Simulation summary

When BaPtNi [Imma] is calculated with PBEsol, the volume per atom is 18.9 Å³ per atom. When orthorhombic CdAg₂GeS₂Se₂ [Fmm2] is calculated with PBEsol, the lowest optical phonon frequency at Γ (imaginary shown as negative) is 27.71 cm⁻¹. We ran HSE12 on cubic InZnAgLi [F4̄3m] and found that its theoretical energy band gap is 0.00 eV. We ran MACE-MPA-0 (machine-learned potential) on Ca3ZnO4 [Pm] and found that its compression modulus is 80 GPa. We ran MACE-MPA-0 (machine-learned potential) on AgCu5 [P4/mmm] and found that its E_form is 0.05 eV per atom. We ran PET-OMat-S (machine-learned potential) on Co3Ag2Cu3 [P3m1] and found that its single-crystal elastic constant C44 is 28.10 GPa, its Poisson's ratio (Hill) is 0.360, its speed of sound (longitudinal, polycrystalline) is 4.581 km s⁻¹, its transverse wave speed cT in a polycrystalline solid is 2.143 km s⁻¹ and its Debye temperature (elastic) is 304.7 K. When L21 AlCo₂Ti ((001) biaxial strain, ε∥ = +3.6%, ε⊥ = 0) is calculated with EAM (force field) (remark: without LO-TO splitting), the highest Γ-point phonon frequency is 242 cm⁻¹. When trigonal Si₇Ge₉ [P3m1] (uniaxial strain ε = +1.6% along [0001]) is calculated with r2SCAN, the average lateral strain is -0.177 %.